DFT results

Crystal  Symmetry  Functional  Remark  Highest zone-center phonon frequency [cm-1]
trigonal C1 Mo1 Ti1  P3m1, No. 156  PBE  without LO-TO splitting  650